Calculated properties

MACE-MPA-0 (machine-learned potential) run on V3CrB8 (P6/mmm) finished: elastic Debye temperature θ_D = 1108 K
SevenNet-l3i5 (machine-learned potential) run on Mg3CdZr4Zn4 (I4mm) (remark: doubtful: it relaxed to a cell whose proportions differ from the given one's by over 8%) finished: elastic Debye temperature θ_D = 211.6 K
DFT-PBEsol run on MgScNS (P4/mmm) finished: elastic Debye temperature θ_D = 706.7 K
DFT-PBEsol run on RbMg4SbBi2 (P4/mmm) finished: elastic Debye temperature θ_D = 169.9 K
DFT-PBEsol run on CsRb3Te2 (P-4m2) finished: elastic Debye temperature θ_D = 109.4 K
DFT-PBEsol run on LuGaO3 (Imma) finished: elastic Debye temperature θ_D = 371.8 K
EAM (force field) run on Fe6Co3Ni (Amm2) finished: elastic Debye temperature θ_D = 415.4 K
DFT-PBEsol run on Pb3SrO4 (Cmmm) finished: elastic Debye temperature θ_D = 279.6 K
DFT-r2SCAN run on CdBeSe2 (I-42d) finished: elastic Debye temperature θ_D = 281.9 K
DFT-PBEsol run on YCoP2 (I-4m2) finished: elastic Debye temperature θ_D = 513.4 K
DFT-PBEsol run on V4Ir (C2/m) finished: elastic Debye temperature θ_D = 452.3 K
DFT-r2SCAN run on Hg2Pd3 (C2/m) finished: elastic Debye temperature θ_D = 193.3 K
DFT-PBEsol run on ZnGeN2 (I-42d) finished: elastic Debye temperature θ_D = 591.0 K
DFT-PBEsol run on Ti2Ni2GeSi (R3m) finished: elastic Debye temperature θ_D = 541.8 K
DFT-PBEsol run on SrV2O6 (C2/m) finished: elastic Debye temperature θ_D = 321.0 K
DFT-PBEsol run on MgGa2PbN4 (I-42m) finished: elastic Debye temperature θ_D = 454.2 K
N12 run on Zn2HfTiN4 (P2/m) finished: elastic Debye temperature θ_D = 466.7 K
DFT-PBEsol run on AgNaSn2Cl6 (R3) finished: elastic Debye temperature θ_D = 95.61 K
PET-OMat-S (machine-learned potential) run on Na2GeBr2Cl2 (Cmmm) finished: elastic Debye temperature θ_D = 188.4 K
DFT-PBEsol run on HgV2O6 (C2/m) finished: elastic Debye temperature θ_D = 279.0 K
DFT-PBEsol run on CaPtAs2O8 (C2/m) finished: elastic Debye temperature θ_D = 368.0 K
PET-OMat-S (machine-learned potential) run on ReSn4 (I4/mmm) finished: elastic Debye temperature θ_D = 202.1 K
DFT-HSE06 run on Zr3Au6Fe2Co (C2/m) finished: elastic Debye temperature θ_D = 292.5 K
DFT-PBEsol run on HfAl2 (Cmmm) finished: elastic Debye temperature θ_D = 424.3 K